Computed values

Ir₁₆Sc₆Si₇ (#225), (110) slab
functional: DFT-r2SCAN
surface energy σ: 2.03 J/m2

CuNb2Br2F12 (P-1), (012) surface
functional: r2SCAN+rVV10
remark: perhaps lowered by a distortion
surface energy σ: 0.18 J/m2

zinc-blende InAs (F-43m), (331) surface
functional: r2SCAN+rVV10
surface energy σ: 0.89 J/m2
experiment: InAs (F-43m): surface energy 0.43 J/m² (single crystal, (110) face, indentation)

C₅H₄ (#1), (110) slab
functional: r2SCAN+rVV10
surface energy σ: 0.14 J/m2